Calculated properties

Sc<sub>6</sub>S<sub>2</sub>OSe<sub>6</sub> (Imm2, No. 44) by hybrid DFT (HSE06) → E<sub>form</sub> -1.9 eV per atom
ZnTa2O6 (P42/mnm) by DFT (LDA) (remark: doubtful: it includes the strain energy of another functional's geometry) → E<sub>form</sub> -2.9 eV per atom
BaLaTi<sub>2</sub>N<sub>5</sub> (P4/mmm, No. 123) by DFT-PBEsol → E<sub>form</sub> -1.3 eV per atom
Au<sub>5</sub>Si<sub>3</sub> (P4/mmm, No. 123) by r²SCAN-L (remark: doubtful: it includes the strain energy of another functional's geometry) → E<sub>form</sub> 0.3 eV per atom
CdHfN2 (I41/amd) by PET-MAD-S 1.6 (machine-learned potential) → E<sub>form</sub> -0.9 eV per atom
Ge<sub>13</sub>C (I-4m2, No. 119) by BEEF-vdW (remark: doubtful: it includes the strain energy of another functional's geometry) → E<sub>form</sub> 0.2 eV per atom
ScGa<sub>2</sub>YN<sub>4</sub> (Pmm2, No. 25) by r²SCAN+rVV10 (remark: doubtful: it includes the strain energy of another functional's geometry) → E<sub>form</sub> -1.1 eV per atom
Fe<sub>4</sub>IrCoSi<sub>2</sub> (P-4m2, No. 115) by DFT (LDA) → E<sub>form</sub> -0.4 eV per atom
ordered SrHgIn<sub>0.5</sub>Ga<sub>2.5</sub> (C2, No. 5) by PET-OMat-S (machine-learned potential) → E<sub>form</sub> -0.4 eV per atom
Cu<sub>8</sub>Al (I4/mmm, No. 139) by MACE-MPA-0 (machine-learned potential) → E<sub>form</sub> -0.1 eV per atom
Sc<sub>2</sub>AlBN<sub>4</sub> (Pm, No. 6) by MACE-MPA-0 (machine-learned potential) → E<sub>form</sub> -1.3 eV per atom
RuCu<sub>2</sub>Al<sub>3</sub> (P-3m1, No. 164) by DFT-PBEsol → E<sub>form</sub> -0.4 eV per atom
K<sub>2</sub>CuAuI<sub>6</sub> (I4/mmm, No. 139) by vdW-DF-C09 → E<sub>form</sub> -1.0 eV per atom
BaCaP (P4/nmm, No. 129) by DFT-PBEsol → E<sub>form</sub> -0.8 eV per atom
NaBe<sub>4</sub>Bi<sub>3</sub> (R-3m, No. 166) by SCAN+rVV10 → E<sub>form</sub> 0.3 eV per atom
Ti<sub>3</sub>Mo<sub>3</sub>CN<sub>5</sub> (P3m1, No. 156) by DFT (r2SCAN) → E<sub>form</sub> -1.0 eV per atom